Within LDA, the neutral V_Si defect in Al4PtSi (space group P4/mmm) (periodic cell with 24 atoms) is found to have an average DOS within approximately ±0.4 eV of the Fermi level of 0.310 states/eV per atom.
The (010) surface of AuRbCsP (space group Ama2) (slab thickness = 11.4 Å) was studied in PET-MAD-S 1.6 (machine-learned potential), where its surface energy equals 0.45 J m-2.